First-principles data

crystal	space group	system	method	remark	ΔE_sub [eV]
LiTi3S6	P-3m1	Zr dopant on a Ti site (site 1 of 2), 1 in 12	LDA	doubtful: it includes the strain energy of another functional's geometry	-0.34
WTiTe4	P-6m2	Br substituting for Te (next to 3 W), 1 in 16	rev-vdW-DF2	-	0.05
ordered Hf0.75Zr0.25Se2	P2/m	P dopant on a Se site (site 2 of 4), 1 in 16	MACE-MPA-0 (machine-learned potential)	doubtful: it includes the strain energy of another functional's geometry	1.76
BeZnO2	I-42d	Ag dopant on a Zn site, 1 in 10	PET-OMat-S (machine-learned potential)	-	3.46
beta-Bi2Pd	-	Sb dopant on a Bi site, under -1.2% of biaxial strain in the (001) plane, 1 in 18	vdW-DF-C09	doubtful: it includes the strain energy of another functional's geometry	0.02
ScTaO4	I-4m2	Cl dopant on an O site (next to 1 Sc and 2 Ta), 1 in 20	PBE	doubtful: it includes the strain energy of another functional's geometry	3.73
Ge5Si	Cm	In dopant on a Si site, under +1.5% of biaxial strain in the (11-20) plane ({110} on the underlying cubic axes), 1 in 4	PBE	-	0.52
Cu2SeBr	R3m	Cl substituting for Br, 1 in 7	PBE+D3(BJ)	doubtful: it includes the strain energy of another functional's geometry	-0.11
HfZrAs3Se	Cmm2	Si dopant on an As site (5-fold site), under +3% of biaxial strain in the (110) plane (on the ordered crystal's own axes), 1 in 12	PBE	doubtful: it includes the strain energy of another functional's geometry	1.40
ordered Ge0.125Si0.875	R3m	Sb dopant on a Ge site, 1 in 4	SevenNet-0 (machine-learned potential)	-	0.51
pilsenite (Bi4Te3)	R-3m	Se substituting for Te (3-fold site), 1 in 12	LDA	doubtful: it includes the strain energy of another functional's geometry	-0.08
Mg2CoZnO4	Pmm2	Sb substituting for Co, 1 in 4	PBEsol	-	1.16